Calculations on D022 VNi3 (space group I4/mmm) (+0.8% uniaxial strain along [001]) with MEAM (force field) (remark: without LO-TO splitting) yield a maximum zone-center phonon frequency (no LO-TO splitting) of 423 1/cm.

With r2SCAN+D3(BJ)-ATM, we obtain for AgCd₂InS₄ (space group I4̄2m) (remark: without LO-TO splitting) a maximum zone-center phonon frequency (no LO-TO splitting) of 318 1/cm.